clean Ru(0001) surface, reaction Ru(C6H6)(chd) → C12H13Ru* + H* (by C-H scission; Ru(C6H6)(chd) = (benzene)(1,3-cyclohexadiene)ruthenium) at a full inhibitor layer of aniline (bound by aniline → C6H6N* + ½ H2; 1.9 per nm²), 1.57 nm² surface unit cell by optB88-vdW//r²SCAN+rVV10 (remark: not checked against measurements; a spectator ligand has slipped on or left its metal; an unconfirmed saddle; the top may be a constrained point on the way into the layer) → transition-state energy referenced to the reactants at infinite separation -0.04 eV, reaction barrier from the adsorbed state 1.06 eV, ΔE$_{TS}$, inhibited minus uninhibited surface, each at its best site 2.42 eV
O vacancy holding two H in amorphous In-Ga-Zn oxide (In:Ga:Zn = 1:1:4) by DD-PBE0 (remark: a learned potential made the glass; not checked against measurements) → standard deviation among sites of the energy per H to fill the vacancy from gaseous H$_{2}$, empty vacancy at q = 0, filled vacancy at q = 0, Fermi level at the conduction band edge 0.22 eV, standard deviation among sites of the energy per H to fill the vacancy from gaseous H$_{2}$, empty vacancy at q = +2, filled vacancy at q = 0, Fermi level at the conduction band edge 0.19 eV
germanium (space group Fd-3m) with a substitutional arsenic concentration of 1.4×10²¹ atoms/cm³ (3.12 at.%), periodic neutral impurities, r2SCAN lattice of the undoped host, spin-orbit coupling neglected, conduction band minimum taken at the L point by r²SCAN (remark: not checked against measurements) → free-electron-to-donor ratio n/N$_{D}$ 1
Al$_{2}$O$_{3}$ (alumina), oxygen recoil atom, corundum lattice, primary knock-on atom with 4 bonds to Al, 190-atom simulation cell at 0 K, initial velocity along [-0.57 1 -0.43 -0.25], 48° off the direction of a bond partner, impact parameter 1.1 Å for the O atom 4.5 Å ahead, one run at a recoil energy of 32.6 eV by r²SCAN molecular dynamics → E$_{kin}$ of the PKA at 27.89 fs 4.12 eV, E$_{kin}$ of the PKA at 42.28 fs 0.10 eV, E$_{kin}$ of the PKA at 63.4 fs 0.31 eV, E$_{kin}$ of the PKA at 92.27 fs 0.16 eV, E$_{kin}$ of the PKA at 140.02 fs 0.14 eV, E$_{kin}$ of the PKA at 211.27 fs 0.09 eV
gas-phase reaction BCl2(NEt2) → BCl2(NHEt) + C2H4 by transition-state theory on PBE0-D3(BJ) (remark: not checked against measurements) → log10 of the high-pressure-limit rate constant in s⁻¹ at 200 °C -23.1, log10 of the high-pressure-limit rate constant in s⁻¹ at 300 °C -16.6, log10 of the high-pressure-limit rate constant in s⁻¹ at 400 °C -11.9
single Mg atom on free-standing ML 1H-MoSe$_{2}$ with a pair of nearest-neighbour vacant Se columns by HSE06+rVV10 on r²SCAN+rVV10 geometries (remark: not checked against measurements; assumes that the spin changes freely; leaving the opening costs more) → through-sheet diffusion barrier from where the atom lands 0.32 eV, out-of-plane migration barrier through the layer, starting at the deepest site 0.32 eV
gas-phase dissociative ionization e⁻ + SnMe3Et → SnMe2Et⁺ + CH3 + 2 e⁻ by r²SCAN-D4//ωB97X-D3(BJ) (remark: not checked against measurements) → 0 K thermochemical threshold energy 9.01 eV
orthorhombic Nb1 O3 Sr1 (space group Pnma), crystal structure from r2SCAN, cell edges a, c, b in order of increasing length by LAK + Boltzmann transport with a constant relaxation time (remark: the same calculation in r2SCAN missed its lab check on Hall coefficients for a constant mean free path) → normal Hall coefficient at 295 K (low field along a, negative for n-type conduction) -3.03 ×10⁻¹⁰ m³/C, weak-field ordinary Hall coefficient at 295 K with the magnetic field along the b axis -2.94 ×10⁻¹⁰ m³/C, initial slope dρ_H/dB of the ordinary Hall resistivity at 295 K for B ∥ c (negative if electron-like) -3.01 ×10⁻¹⁰ m³/C, direction-averaged ordinary low-field Hall coefficient R$_{H}$ at 295 K (negative for electrons) -2.99 ×10⁻¹⁰ m³/C
orthorhombic LuSi (lutetium monosilicide) (space group Cmcm), Lu_Si–Si_i defect pair, lowest-energy configuration found by RPBE + dilute-defect thermodynamics with r²SCAN vibrations (remark: not checked against measurements) → lg c$_{d}$ at thermal equilibrium, 400 °C, stoichiometric material, c$_{d}$ per lattice site -43.8, log10 c$_{eq}$ (per lattice site) at 400 °C, Lu-rich by 0.2 at.% -33.0, log10 c$_{eq}$ (per lattice site) at 400 °C, Si-rich by 0.2 at.% -50.7
non-crystalline In-Ga oxide of metal composition In:Ga = 1:1, O atom (bonded to 1 In and 2 Ga; 2.07 Å from the defect) at interstitial H (charge -1; as a hydroxyl; nearest metals In at 2.6 Å, In at 2.7 Å, Ga at 2.8 Å, In at 2.8 Å and In at 3.0 Å) by r²SCAN (remark: not checked against measurements; a learned potential made the glass; the structure isn't a minimum in HSE06; metals trap two of the electrons, and in HSE06 such forms are almost never as stable as charge +1; includes a lasting rearrangement of the glass; without the cell's charged background, about 0.2 eV higher per unit of positive charge; with the core hole its sign may differ) → initial-state contribution to the O 1s binding energy shift from the average over O atoms in the defect-free film 0.37 eV, initial-state chemical shift of the O 1s XPS binding energy from the same atom's defect-free value 0.32 eV
dissociation of adsorbed SiH$_{2}$Cl$_{2}$ into SiH$_{2}$Cl* and Cl* on Si-terminated C54 TiSi$_{2}$(111) by RPBE//rev-vdW-DF2 (remark: only an estimate, as no saddle converged) → E$_{TS}$ relative to the gas-phase reactant 0.47 eV
O vacancy near the interface of SiO$_{2}$ on Si$_{0.5}$Ge$_{0.5}$(001) strained to Si, z = 2.7 Å into a-SiO$_{2}$ (z = 0 at interface 1), bonding neighbors: 2 Si by r²SCAN (remark: one site in one model; not converged with the cell's size; the same calculation in HSE06 missed its lab check) → disproportionation energy U_eff for 2 D^q → D^(q+1) + D^(q−1), q = +1 -2.08 eV
Si0.5Ge0.5(100)-(2×1), with one H on each dimer atom, reacted Hf(OMe)4 (inserted into a surface Ge-Si bond), coverage 0.82 per nm² by r²SCAN on r²SCAN+rVV10 geometries (remark: one random arrangement of the alloy; other products may be lower) → adsorption-induced vacuum level shift ΔE$_{vac}$ (relative to the surface without adsorbate) -0.74 eV
originally adsorbate-free β-Si$_{3}$N$_{4}$(10$\bar{1}$0) with 2.3 × 10¹⁴ N atoms/cm² each replaced by 3 F, surface unit cell of 1.32 nm² by HSE06//r²SCAN+rVV10 (remark: a rebuilt layer, which a real surface needn't reach) → valence-band maximum (VBM) of the upper half-slab on the absolute vacuum scale -8.04 eV, lowest unoccupied state in the upper half of the slab, referenced to the vacuum level -2.77 eV
single Zn atom on S-deficient freestanding monolayer GaS, one S atom removed from the top surface by r²SCAN+rVV10 (remark: this method missed its lab check; may not be converged; a lower state that displaces an atom of the sheet isn't counted) → E$_{sheet}$ + E$_{free}$ atom − E$_{sheet}$+atom at the most stable site 0.81 eV, ΔE at the most stable site vs. bulk Zn 0.88 eV, energy at the most stable site relative to an adatom on the pristine sheet -0.69 eV
the reaction MoOI* → MoI* + O* on Mo(111) by harmonic transition-state theory on optB88-vdW//rev-vdW-DF2 (remark: the same calculation in rev-vdW-DF2 missed its lab check on barriers) → log10(k$_{1}$/s⁻¹), forward step, T = 200 °C 4.1, log10(k$_{1}$/s⁻¹), forward step, T = 300 °C 5.6, log10(k$_{1}$/s⁻¹), forward step, T = 400 °C 6.7, log10 k$_{b}$ (s⁻¹ per site, unit coverages) at 300 °C 7.9
the aqueous half-reaction [VF4(H2O)2]⁻ + e⁻ ⇌ [VF4(H2O)2]²⁻ by ωB97M-V/C-PCM//B3LYP-D4 with no outer waters and a literature proton hydration energy (remark: the same calculation in ωB97M-V/SMD missed its lab check) → standard reduction potential vs. SHE -1.84 V
CH$_{2}$C(C)OH on Rh(211) by rev-vdW-DF2 → shortest C–Rh bond length between adsorbate and surface 1.99 Å, largest C-C bond length inside the adsorbate 1.45 Å, longest intra-adsorbate C-H bond length 1.10 Å, C-O bond length of the adsorbed species 1.35 Å, O-H bond length of the adsorbed species 0.99 Å
SiBr$_{3}$I on Si-terminated Mo$_{3}$Si(110) by rev-vdW-DF2 → shortest Br–Mo bond length between adsorbate and surface 2.98 Å, shortest I–Mo bond length between adsorbate and surface 2.89 Å, longest intra-adsorbate Br-Si bond length 2.28 Å, Si-I bond length of the adsorbed species 2.55 Å
dual cation-doped m-Hf$_{0.5}$Zr$_{0.5}$O$_{2}$ (P21/c) with La on 6.25% and Ga on 6.25% of cation sites and charge-compensating vacancies on 3.12% of O sites, zero external stress, random alloy modelled by one Hf$_{14}$Zr$_{14}$La$_{2}$Ga$_{2}$O$_{62}$ SQS by r²SCAN (remark: not checked against measurements) → minimum pseudocubic lattice parameter 5.150 Å, b$_{pc}$ (a$_{pc}$ ≤ b$_{pc}$ ≤ c$_{pc}$) 5.206 Å, longest cell edge in the pseudocubic setting 5.319 Å
a 6-atom Mo cluster on monolayer WS2, lowest form found, unreacted with the surface by r²SCAN+rVV10 (remark: this method missed its lab check; rests on an intact structure that is metastable against reacting with the surface) → adatom detachment energy (one atom, final state an isolated adatom) 3.91 eV
regular O atom near the interface of amorphous Al2O3 on ZnO(11-20), 2.1 Å into the amorphous Al2O3 from interface 1, total charge +1, reaction: O-H → H on another O, sought towards the channel's middle by r²SCAN + harmonic transition-state theory (remark: one path at one site in one model; the bonds that change differ from those named; only H's modes are counted; no tunnelling; not checked against measurements) → factor by which the forward reaction is faster with hydrogen than with deuterium at 125 °C 2.5, factor by which the forward reaction is faster with hydrogen than with deuterium at 400 °C 1.8, KIE (k$_{H}$/k$_{D}$) of the reverse reaction at 125 °C 3.7, KIE (k$_{H}$/k$_{D}$) of the reverse reaction at 400 °C 2.4
O-doped InP (F-43m, 6.1×10²⁰ cm⁻³, 3.12% of P sites substituted), periodic dopant array, charge state q = 0, cell fixed to the undoped r2SCAN+rVV10 lattice, no SOC by LAK on r²SCAN geometries (remark: not checked against measurements; its carriers are neither clearly free nor bound; the conduction band edge is ill-defined) → ΔE$_{C}$ on doping, lowest sublevel of the split edge -0.858 eV, spectral weight of the lowest level of the split conduction band edge 42 %, ΔE$_{C}$ on doping, 2nd-lowest sublevel of the split edge 0.334 eV, spectral weight of the second-lowest sublevel of the split CBM 50 %
HfZrO4 (space group Pc), Cu on Hf's site, polar orthorhombic phase, Hf and Zr in alternate (001) planes, charge +2, spin 3/2, about C1 symmetry, nucleus: Zr with 7 O at 2.02 to 2.27 Å, 4.8 Å from the atom with the most spin by DD-PBE0 on HSE06 geometries (remark: hardly checked against measurements for such a metal; a lower, rearranged state exists; the isotropic part is numerically unsure by about 3 MHz; the isotropic part lacks core polarization) → isotropic component of the ⁹¹Zr hyperfine tensor 4.32 MHz
the gas-phase dissociative ionization e⁻ + ZrCl(OMe)2 → ZrCl(OMe) + OCH3⁺ (rearranged) + 2 e⁻ by ωB97M-V//ωB97X-D3(BJ) (remark: not checked against measurements; a ground state's spin is unsure) → 0 K thermochemical threshold energy 12.38 eV
amorphous SiO$_{2}$ with 4.1×10¹⁴ OH/cm², reaction O-H* + SiCl4 → O-SiCl3* + HCl, 1.45 nm² surface unit cell by rev-vdW-DF2//r²SCAN+rVV10 (remark: not checked against measurements; one patch of a glass that a learned potential made; the slab has a lower form) → adsorbed-product state energy with respect to the isolated reactants -0.57 eV, reaction energy from the separated reactants to the separated products -0.26 eV, gaseous product desorption energy 0.31 eV
orthorhombic Si$_{2}$N$_{2}$O (disilicon dinitride oxide) (space group Cmc2$_{1}$), B$_{Si}$–H$_{i}$ center, charge +1, spin 1/2, about C1 symmetry, nucleus: Si with 1 O at 1.61 Å and 3 N at 1.70 to 1.82 Å, 1.82 Å from the atom with the most spin by r²SCAN on HSE06 geometries → local spin population from Voronoi analysis -0.006 electrons
dissociation of adsorbed SiCl$_{2}$I into SiClI* and Cl* on Si-terminated CoSi$_{2}$(111) by rev-vdW-DF2 (remark: not checked against measurements) → energy change of the surface reaction, each species adsorbed on its own 0.03 eV
monoclinic hafnium oxide (space group P2$_{1}$/c), V$_{O}$–V$_{O}$ center, charge -3, spin 1/2, on the O site with 4 Hf at a mean 2.20 Å and the O site with 4 Hf at a mean 2.20 Å, about Ci symmetry, nucleus: Hf with 6 O at 2.06 to 2.28 Å, 3.36 Å from the atom with the most spin, mean of 2 alike by HSE06 (remark: hardly checked against measurements for such a metal; the orbital term is left out, and may be large; the isotropic part lacks core polarization) → ¹⁷⁷Hf Fermi contact hyperfine interaction 35.4 MHz, dipolar ¹⁷⁷Hf hyperfine coupling constant T (A∥ = a$_{iso}$ + 2T) 2.56 MHz
Si (silicon), point defect F$_{Si}$, q = 0, S = 1/2, F displaced from the lattice site, akin to an interstitial–vacancy complex, defect density 1e20 cm⁻³ by r²SCAN + T-matrix and Boltzmann transport (remark: this method missed its lab check; leaves out scattering by the defect's spin or reorientation; rough, as its spin state depends on the k-points; rough, as an atom is too loosely held to be harmonic) → lattice thermal conductivity κ$_{L}$ at 300 K in the mass-only approximation for defect scattering 157 W/(m·K), κ$_{lat}$ at 300 K with the defect modeled as a pure force-constant perturbation 48.1 W/(m·K)
gaseous RhH(OH)Cl(CO)2 by ωB97X-D3(BJ) → permanent electric dipole moment (μ) 4.32 D
hexagonal Li5 N3 Ni3 (space group P$\bar{6}$2m) by RPBE (remark: not checked against measurements) → A$_{FS}$ (sum of spin-up and spin-down) 25.3 Å⁻², v$_{F}$ (Fermi-surface average) 5.66 ×10⁵ m/s, Fermi-level DOS per atom 0.333 states/(eV atom)